Simulation summary

Within HSE06, Cd substituting for Tl (site 2 of 2) in Tl2InBiBr6 [R3] (1 in 8) is found to have a calculated widest gap near the Fermi level of 1.005 eV, a calculated gap between filled and empty levels of 0.847 eV, a net spin moment of the cell of 1 μB and a largest spin moment on one atom of 0.432 μB.